At the EAM (force field) level, orthorhombic MgPd2 [Pnma] (remark: doubtful: it relaxed to a cell whose proportions differ from the given one's by over 8%) shows a volume of 17 Å³ per atom.

At the TM level, Pt replacing Ru in tetragonal MgRu2Sc3 [P4/mmm] (1 in 8) shows a density of states within about 0.4 eV of the Fermi level of 0.529 states/eV per atom.

At the HISS+SOC level, the (010) surface of PbSn2Te3 [Immm] (6.3 Å film) shows a theoretical smallest direct gap of 0.833 eV.

At the r2SCAN+D3(BJ) level, the neutral vacancy (site 1 of 4) in monoclinic iodine [C2] (24-atom cell, from the pure elements) shows a defect formation energy of 1.3 eV.

At the r²SCAN level, W substituting for Pt in A15 Nb3Pt [Pm-3n] (1 in 8) shows a lattice constant a of 5.178 Å, a mean distance from the doped site to its 12 nearest neighbours of 2.878 Å and a change in volume per atom of 0.385 %.

According to HSE06, Ge replacing Sn in thoreaulite (O6SnTa2) (1 in 4) has a theoretical widest gap near the Fermi level of 3.212 eV and a theoretical gap between filled and empty levels of 3.212 eV.

At the r2SCAN+D3(BJ) level, monoclinic NbSe8Sn2Zr [Pm] shows an energy of formation of -0.8 eV per atom.

According to HSE06, a neutral vacant La site (site 1 of 3) in orthorhombic La3O12Ti4 [Amm2] (38-atom cell, from the pure elements) (remark: doubtful: it includes the strain energy of another functional's geometry) has a defect formation energy of 7.4 eV.

At the vdW-DF3-opt1 level, tetragonal HfIn4Pd5 [P4/mmm] (remark: doubtful: it includes the strain energy of another functional's geometry) shows an energy of formation of -0.6 eV per atom.

According to optB86b-vdW+SOC, rhombohedral GaNiO6Si2 [R3] has a net moment of 0.1 μB per atom.

At the r2SCAN+rVV10 level, a sheet of InGa3Se4 (remark: doubtful) shows an ionization potential of 6.2 eV.

According to r²SCAN, Se substituting for O (site 2 of 3) in CaMg3C4O12 [R32] (1 in 24) has a substitution energy of 5.5 eV.

At the rev-vdW-DF2 level, Se replacing S in rhombohedral BiLa2S [R-3m] (25% Se) shows a density of states within about 0.4 eV of the Fermi level of 0.428 states/eV per atom.

According to r²SCAN, Cs2SiH6 [P-3m1] has an energy of formation of -0.3 eV per atom.

At the HSE06 level, cubic Pd7Rh [Fm-3m] shows a density of states within about 0.4 eV of the Fermi level of 1.200 states/eV per atom.

According to PBEsol+DMFT, a (0001)-oriented 1T-Li2NiO2 surface (14.8 Å film) has a theoretical band gap of 3.5 eV.

According to HSE06, a (101)-oriented tetragonal InSe4Y8 surface [I4/m] (11.3 Å film) has a theoretical band gap of 0.0 eV.

According to vdW-DF2, a (010)-oriented monoclinic InPt2Sr2 surface [C2/c] (11.9 Å film) has a density of states within about 0.2 eV of the Fermi level of 0.416 states/eV per atom.

According to GGA-PBEsol, BaCaTi2O6 [P4mm] has a volume of 12 Å³ per atom.

According to GGA-PBEsol, Au replacing Ti in tetragonal RhTi2 [I4/mmm] (1 in 18) has a substitution energy of 0.9 eV.

At the optB88-vdW level, Heusler AlCo2Nb [Fm-3m] (remark: doubtful: the average over energy may be far from the value at the Fermi level itself, and can even change the other way) shows a spin polarisation near the Fermi level of 17.75 %.

According to MACE-MPA-0+D3(BJ) (machine-learned potential), a neutral vacant Y site in tetragonal BaF5Y [P4/mmm] (28-atom cell, from the pure elements) has a defect formation energy of 19.0 eV.

At the r²SCAN level, neutral Ga on the Ni site (site 2 of 2) in monoclinic GaNi2S3 [Cc] (36-atom cell) shows a density of states within about 0.4 eV of the Fermi level of 0.706 states/eV per atom.

According to vdW-DF-C09, a neutral vacant Zn site in trigonal As2AuLaZn [P3m1] (45-atom cell) has a density of states within about 0.4 eV of the Fermi level of 0.190 states/eV per atom.